DFT results

1. PVC<sub>2</sub> (P6<sub>3</sub>mc, No. 186): GGA-PBE (remark: doubtful: it includes the strain energy of another functional's geometry) formation energy 0.29 eV atom⁻¹
2. Ge<sub>2</sub>Bi<sub>4</sub>Se<sub>3</sub>Te<sub>5</sub> (R3m, No. 160): r²SCAN+rVV10 (remark: doubtful: it includes the strain energy of another functional's geometry) formation energy -0.23 eV atom⁻¹
3. AlSb (Pa-3): rSCAN (remark: doubtful: it includes the strain energy of another functional's geometry) formation energy -0.13 eV atom⁻¹; vs observed: AlSb (zincblende, F-43m): formation enthalpy = -50.2 kJ/mol (300 K)
4. TlGaAs<sub>2</sub> (P4/mmm, No. 123): GGA-PBEsol formation energy 0.09 eV atom⁻¹
5. Au2Sn (P63/mmc): PET-OMAD-S (machine-learned potential) formation energy -0.04 eV atom⁻¹
6. Sc3B5N8 (P3m1): DFT-LDA (remark: doubtful: it includes the strain energy of another functional's geometry) formation energy -0.97 eV atom⁻¹
7. GaY2N3 (P3m1): GGA-PBEsol formation energy -1.12 eV atom⁻¹
8. BSc<sub>2</sub>N<sub>3</sub> (P3m1, No. 156): DFT-LDA formation energy -1.28 eV atom⁻¹
9. Sn3C2Ge (P3m1): PET-OMAD-S (machine-learned potential) formation energy 0.70 eV atom⁻¹
10. CaCr<sub>2</sub>PAs (I4mm, No. 107): PW91 (remark: doubtful: it includes the strain energy of another functional's geometry) formation energy -0.52 eV atom⁻¹
11. D022 TaAl3 (I4/mmm): GGA-PBE formation energy -0.32 eV atom⁻¹; vs observed: formation enthalpy = -26.1 kcal/mol (298 K)
12. Cu<sub>4</sub>CdZnSn<sub>2</sub>S<sub>8</sub> (P-42m, No. 111): PET-OMat-S (machine-learned potential) formation energy -0.44 eV atom⁻¹
13. Zn<sub>2</sub>SSe (P3m1, No. 156): GGA-PBE formation energy -0.75 eV atom⁻¹
14. HfTi<sub>3</sub>Si<sub>4</sub> (Pm, No. 6): r²SCAN (remark: doubtful: it includes the strain energy of another functional's geometry) formation energy -0.79 eV atom⁻¹
15. PdSe (F-43m, No. 216): GGA-PBEsol formation energy -0.06 eV atom⁻¹
16. Y<sub>3</sub>TiO<sub>6</sub> (P-62m, No. 189): SevenNet-l3i5 (machine-learned potential) formation energy -3.23 eV atom⁻¹